Within r2SCAN+rVV10, CsBiSiS4 in P21/c is found to have a highest phonon frequency of 579 cm-1, a highest longitudinal phonon frequency at gamma of 578 cm-1, a mean phonon frequency of 206 cm-1, a Debye temperature of the mean phonon frequency of 395 K, a widest phonon gap of 101 cm-1 and a zero point energy of 38.3 meV/atom.
Within r2SCAN+U, Ba2CrO4 in Pnma (remark: has imaginary modes) is found to have a highest phonon frequency of 807 cm-1 and a highest longitudinal phonon frequency at gamma of 807 cm-1.
La2O2Se in P63/mmc was studied in r²SCAN, where its highest phonon frequency equals 519 cm-1, its mean phonon frequency equals 215 cm-1, its Debye temperature of the mean phonon frequency equals 412 K, its widest phonon gap equals 0 cm-1, its zero point energy equals 40.0 meV/atom and its isochoric specific heat at 298 K equals 0.288 J/(g K).
Cr₂TiO₄ in I4₁/amd was studied in r2SCAN+U, where its highest phonon frequency equals 811 cm-1, its highest longitudinal phonon frequency at gamma equals 801 cm-1, its mean phonon frequency equals 359 cm-1, its Debye temperature of the mean phonon frequency equals 689 K, its widest phonon gap equals 132 cm-1 and its zero point energy equals 66.8 meV/atom.
Within r2SCAN+rVV10, AsS₂ in C2 is found to have a highest phonon frequency of 494 cm-1, a mean phonon frequency of 212 cm-1, a Debye temperature of the mean phonon frequency of 407 K, a widest phonon gap of 90 cm-1, a zero point energy of 39.4 meV/atom and an isochoric specific heat at 298 K of 0.482 J/(g K).
Within r2SCAN+U, MgFe₂O₅ in Cmcm (remark: may be too low, without LO-TO splitting) is found to have a highest phonon frequency of 727 cm-1.
Within r²SCAN, Ba₂LaSbO₆ in C2/m is found to have a highest phonon frequency of 721 cm-1, a mean phonon frequency of 276 cm-1, a Debye temperature of the mean phonon frequency of 530 K, a widest phonon gap of 77 cm-1, a zero point energy of 51.4 meV/atom and an isochoric specific heat at 298 K of 0.329 J/(g K).
C6H6N2O8U in Pc was studied in r2SCAN+rVV10, where its highest phonon frequency equals 3524 cm-1, its highest longitudinal phonon frequency at gamma equals 3524 cm-1, its mean phonon frequency equals 899 cm-1, its Debye temperature of the mean phonon frequency equals 1725 K, its widest phonon gap equals 1162 cm-1 and its zero point energy equals 167.2 meV/atom.
Zn(NO₃)₂·2H₂O in P2₁/c was studied in r2SCAN+rVV10, where its highest phonon frequency equals 3639 cm-1, its highest longitudinal phonon frequency at gamma equals 3639 cm-1, its mean phonon frequency equals 839 cm-1, its Debye temperature of the mean phonon frequency equals 1610 K, its widest phonon gap equals 1834 cm-1 and its zero point energy equals 156.1 meV/atom.
Sr₂CuZn₂P₃ in P6₃/mmc was studied in r²SCAN, where its highest phonon frequency equals 316 cm-1, its highest longitudinal phonon frequency at gamma equals 309 cm-1, its mean phonon frequency equals 177 cm-1, its Debye temperature of the mean phonon frequency equals 340 K, its widest phonon gap equals 0 cm-1 and its zero point energy equals 32.9 meV/atom.
Na₂NiInF₇ in Pnma was studied in r2SCAN+U, where its highest phonon frequency equals 554 cm-1, its highest longitudinal phonon frequency at gamma equals 548 cm-1, its mean phonon frequency equals 254 cm-1, its Debye temperature of the mean phonon frequency equals 488 K, its widest phonon gap equals 0 cm-1 and its zero point energy equals 47.3 meV/atom.
Ag₂P₃O₉ in P6₃/mcm was studied in r²SCAN (remark: has imaginary modes; may be too low, without LO-TO splitting), where its highest phonon frequency equals 1178 cm-1.
Within r²SCAN, Hf₃Al₂ in P4₂/mnm is found to have a highest phonon frequency of 407 cm-1, a mean phonon frequency of 180 cm-1, a Debye temperature of the mean phonon frequency of 345 K, a widest phonon gap of 116 cm-1, a zero point energy of 33.4 meV/atom and an isochoric specific heat at 298 K of 0.195 J/(g K).
LaAuSn in F4̄3m was studied in r²SCAN (remark: may be too low, without LO-TO splitting), where its highest phonon frequency equals 149 cm-1.
ZnInMoO4 in Imma was studied in r2SCAN+U, where its highest phonon frequency equals 633 cm-1, its highest longitudinal phonon frequency at gamma equals 613 cm-1, its mean phonon frequency equals 335 cm-1, its Debye temperature of the mean phonon frequency equals 643 K, its widest phonon gap equals 32 cm-1 and its zero point energy equals 62.3 meV/atom.
DyCuCd in P6̄2m was studied in r²SCAN, where its highest phonon frequency equals 195 cm-1, its mean phonon frequency equals 107 cm-1, its Debye temperature of the mean phonon frequency equals 204 K, its widest phonon gap equals 25 cm-1, its zero point energy equals 19.8 meV/atom and its isochoric specific heat at 298 K equals 0.216 J/(g K).